Calculated properties

Task: estimate the GGA-PBEsol result for tetragonal Cu$_2$HgSiSe$_4$ [I$\bar{4}$2m, tetragonal].
Answer: formation energy -0.28 eV/atom

Q: What does GGA-PBEsol give for B7As3Sb4 [R3] (-3.6% biaxial strain in the (0001) plane, other dimensions held)?
A: The computed energy band gap is 0.58 eV.

Q: What does r²SCAN give for MnRu2Li [Fm-3m] (remark: not the ground state; doubtful)?
A: The Debye temperature Θ$_D$ from the average sound velocity is 258.8 K.

Task: estimate the SevenNet-0 (machine-learned potential) result for orthorhombic Tl$_2$PdF$_3$Cl [Amm2, orthorhombic].
Answer: shear modulus (VRH average) 5.15 GPa, Hill-averaged Young's modulus 13.59 GPa, Hill-averaged Poisson ratio 0.319, longitudinal wave speed c$_L$ in a polycrystal 1.770 km/s, transverse sound velocity v$_t$ of the polycrystalline aggregate 0.913 km/s and Debye temperature Θ$_D$ from the average sound velocity 106.5 K

Task: estimate the GGA-PBEsol result for rhombohedral LuOH [R$\bar{3}$m, rhombohedral].
Answer: electron effective mass m* 0.70 m₀

Task: estimate the PET-OMat-S (machine-learned potential) result for monoclinic NiGe$_2$P$_3$ [Cm, monoclinic].
Answer: V/N 19.0 A^3/atom

Q: What does HSE06+D3 give for trigonal Ga$_2$TeS [P$\bar{3}$m1, trigonal] (+0.8% uniaxial strain along [1-100])?
A: The V/N is 26.5 A^3/atom.

Q: What does GGA-PBEsol give for monoclinic CrPt$_2$ [Cm, monoclinic] (on the lattice of CrIr2) (remark: doubtful)?
A: The N(E) within ~0.2 eV of E$_F$ is 1.208 states/eV per atom, the spin polarization near E$_F$ is 3.13 % and the largest atomic spin magnetic moment is 0.947 μ_B.

Task: estimate the HSE result for tetragonal TiNi$_4$Al$_5$ [P4/mmm, tetragonal] (-2% biaxial strain in the (001) plane).
Answer: computed energy band gap 0.00 eV

Q: What does r²SCAN give for monoclinic Ca$_8$Te$_3$SeF$_8$ [C2/m, monoclinic]?
A: The formation energy is -3.31 eV/atom.

Q: What does SCAN give for trigonal CsLiAgF$_6$ [P$\bar{3}$1c, trigonal] (remark: doubtful: the average over energy may be far from the value at the Fermi level itself, and can even change the other way)?
A: The N(E) within ~0.4 eV of E$_F$ is 0.603 states/eV per atom.

Task: estimate the r2SCAN+SOC result for rhombohedral Cd$_4$GeTe$_5$ [R$\bar{3}$m, rhombohedral] (remark: doubtful: it includes the strain energy of another functional's geometry).
Answer: formation energy -0.32 eV/atom

Q: What does LDA give for VFeCoNi [Pmmm]?
A: The formation energy is -0.25 eV/atom.

Task: estimate the HSE result for monoclinic In$_4$AlAs$_5$ [Cm, monoclinic] (-1.5% biaxial strain in the (100) plane).
Answer: lattice parameter a 14.11 angstrom, lattice parameter b 4.189 angstrom, unit-cell parameter c 10.26 angstrom, ρ$_{calc}$ 5.362 g/cm3, average nearest-neighbor distance ⟨d$_{NN}$⟩ 2.549 angstrom and minimum first-shell coordination distance d$_{min}$ of In 2.608 angstrom

Task: estimate the TASK result for tetragonal Rb$_2$LiAuH$_6$ [I4/mmm, tetragonal].
Answer: electron effective mass m* 1.28 m₀

Task: estimate the HSE result for monoclinic Ta$_2$Se$_3$ [P2$_1$/m, monoclinic] (-0.75% biaxial strain in the (100) plane).
Answer: N(E) within ~0.2 eV of E$_F$ 0.283 states/eV per atom, strain energy E$_s$ 0.922 meV/atom and mean biaxial stress (tension positive) -1.218 GPa